Calculated properties

Formula	Symmetry	Functional	Lowest optical-branch frequency at the BZ center (negative for an imaginary mode) [cm-1]
rubidium sodium gold antimonide (RbNaAuSb)	Ama2, orthorhombic	PET-OMAD-S (machine-learned potential)	27.54